Computed values

When a face-centered cubic Pt(111)/hexagonal SrPd5(0001) junction is calculated with r2SCAN+rVV10, the work of separation is 3.53 J/m², the shortest distance across is 2.72 Å and the contact potential is 0.626 eV.
When a chalcopyrite CuAlTe2(001)/cubic CdS(100) junction, lattice match 2 is calculated with r2SCAN+rVV10, the work of separation is 2.00 J/m², the shortest distance across is 2.28 Å and the interface dipole is -0.318 eV.
We ran r2SCAN+rVV10 on a B1 MgO(100)/tetragonal Sm2O2Te(103) junction and found that its work of separation is 0.729 J/m², its shortest distance across is 2.06 Å and its interface dipole is -0.865 eV.
We ran r2SCAN+rVV10 on a face-centered cubic Au(111)/cubic CuI(111)A junction, lattice match 3 (remark: this method failed a lab check: work of separation) and found that its work of separation is 0.942 J/m².
We ran r2SCAN+rVV10 on a tetragonal CuInSe2(110)/cubic CdS(110) junction and found that its work of separation is 1.10 J/m², its shortest distance across is 2.26 Å and its interface dipole is -0.00537 eV.
When a cubic NaF(100)/cubic ZnS(110) junction is calculated with r2SCAN+rVV10, the work of separation is 0.264 J/m², the shortest distance across is 2.12 Å and the interface dipole is -1.80 eV.
We ran r2SCAN+rVV10 on Fm-3m SrF2(111) on Fm-3m CsF(100) and found that its work of separation is 0.254 J/m², its shortest distance across is 2.50 Å and its interface dipole is 1.52 eV.
When a hexagonal GaN(11-20)/β-Mg2Si(111) junction is calculated with r2SCAN+rVV10, the work of separation is 1.58 J/m², the shortest distance across is 2.01 Å and the interface dipole is 1.32 eV.
We ran r2SCAN+rVV10 on Fm-3m LaS(100) on P63/mmc Zr(0001), fit 2 and found that its work of separation is 1.78 J/m², its shortest distance across is 2.65 Å and its contact potential is -2.35 eV.
When an orthorhombic perovskite YScO3(100)/rhombohedral LaAlO3(10-14) junction is calculated with r2SCAN+rVV10, the work of separation is 3.26 J/m², the shortest distance across is 1.93 Å and the interface dipole is -0.369 eV.
When an orthorhombic SrHfO3(001)/cubic InP(110) junction is calculated with r2SCAN+rVV10, the work of separation is 1.29 J/m², the shortest distance across is 2.15 Å and the interface dipole is -1.71 eV.
When a B1 KF(100)/cubic CuI(100) junction is calculated with r2SCAN+rVV10, the work of separation is 0.259 J/m², the shortest distance across is 1.96 Å and the interface dipole is -1.34 eV.
When Ni(111) on a CaZrO3(001) substrate is calculated with r2SCAN+rVV10 (remark: this method failed a lab check: a work of adhesion's change between two substrates), the work of separation is 1.46 J/m², the work of adhesion (at most twice the metal's surface energy) is 1.46 J/m² and the contact angle is 114 degrees.
When a cubic Fe(110)/cubic BeS(110) junction is calculated with r2SCAN+rVV10 (remark: this method failed a lab check: work of separation), the work of separation is 1.63 J/m².
We ran r2SCAN+rVV10 on a face-centered cubic Ag(100)/NaCl-type PaAs(100) junction and found that its work of separation is 1.63 J/m², its shortest distance across is 3.09 Å and its contact potential is 1.02 eV.
We ran r2SCAN+rVV10 on Fm-3m Co2MnSi(111) on R-3m CdCl2(0001) (remark: this method failed a lab check: work of separation) and found that its work of separation is 0.510 J/m².
We ran r2SCAN+rVV10 on an α-Al(110)/orthorhombic perovskite YScO3(001) junction (remark: this method failed a lab check: work of separation) and found that its work of separation is 1.82 J/m².
We ran r2SCAN+rVV10 on a 4H SiC(10-10)/rhombohedral CuGaO2(11-20) junction and found that its work of separation is 2.50 J/m², its shortest distance across is 1.64 Å and its interface dipole is 0.274 eV.
When a hexagonal Hf(10-11)/orthorhombic Pd3S(110) junction, lattice match 3 is calculated with r2SCAN+rVV10, the work of separation is 4.89 J/m², the shortest distance across is 2.50 Å and the contact potential is -1.14 eV.
When a hexagonal NbN(10-12)/monoclinic Ga2O3(100) junction, lattice match 2 is calculated with r2SCAN+rVV10 (remark: this method failed a lab check: work of separation), the work of separation is 2.76 J/m².
We ran r2SCAN+rVV10 on a hexagonal GaN(11-20)/trigonal Si3N4(10-10) junction and found that its work of separation is 2.15 J/m², its shortest distance across is 1.72 Å and its interface dipole is -2.27 eV.
We ran r2SCAN+rVV10 on a hexagonal Ta5N6(0001)/trigonal SrSb2O6(11-20) junction, lattice match 3 (remark: this method failed a lab check: work of separation) and found that its work of separation is 3.84 J/m².
When a cubic SrTiO3(100)/orthorhombic CaTiO3(010) junction is calculated with r2SCAN+rVV10, the work of separation is 2.91 J/m², the shortest distance across is 1.93 Å and the interface dipole is 2.37 eV.
When a trigonal Si3N4(10-10)/orthorhombic FeP2(001) junction is calculated with r2SCAN+rVV10, the work of separation is 2.35 J/m², the shortest distance across is 1.69 Å and the interface dipole is 1.50 eV.